DFT results

Within PBEsol+SOC, Ag substituting for Zn in Mg4Zn3O7 (space group R3) (1 in 6) is found to have a total spin magnetic moment of the cell of 0.995 Bohr magnetons, a maximum spin magnetic moment on a single atom of 0.382 Bohr magnetons and a maximum on-site orbital magnetic moment (absolute value) of 0.059 Bohr magnetons.
bridgmanite (MgSiO3) (space group Pnma, no. 62) was studied in DFT (LDA), where its theoretical width of the largest electronic gap close to EF equals 6.042 eV and its theoretical E_gap (HOMO-LUMO) equals 6.042 eV. In experiments on MgSiO3 (enstatite, Pbca), the band gap is 8.8 eV (300 K, normal-incidence specular reflectance).
The point defect Mo_W (site 2 of 3) in N4 Ta1 W3 (space group Pmm2, no. 25) (1 out of 12) was studied in DFT-HSE06 (remark: doubtful: the cell isn't fully relaxed), where its density of states within about 0.4 eV of the Fermi energy equals 0.358 states/eV per atom.
Ag4 Al1 Cu4 (space group Cm, no. 8) was studied in PET-OMat-S (machine-learned potential), where its Voigt–Reuss–Hill shear modulus equals 28.07 GPa, its Hill Young's modulus EH equals 77.47 GPa, its maximum phonon frequency at Γ (simulation cell) equals 237.9 1/cm, its VRH Poisson's ratio equals 0.380, its longitudinal sound speed in the polycrystalline material equals 4.048 km/s and its vt (polycrystal) equals 1.780 km/s.
Within DFT-PBEsol, Ni substituting for In in phi-AgIn2 (space group I4/mcm) (1 in 16) is found to have a density of states within about 0.4 eV of the Fermi energy of 0.394 states/eV per atom.
C1 Hf6 N5 (space group Cmmm, no. 65) was studied in DFT-r2SCAN, where its density of states within about 0.4 eV of the Fermi energy equals 0.253 states/eV per atom.
Within r2SCAN+rVV10, the neutral point defect V_Mo (next to 6 S) in ordered W0.25Mo0.75S1.5Te0.5 (space group P-6m2, no. 187) (36-atom supercell, referenced to the pure elements) is found to have a defect formation energy of 6.12 eV.
Within DFT-r2SCAN, Mg1 Pb2 Se3 (space group P-3m1, no. 164) is found to have a lattice parameter a of 4.184 angstrom and a lattice parameter c of 20.93 angstrom.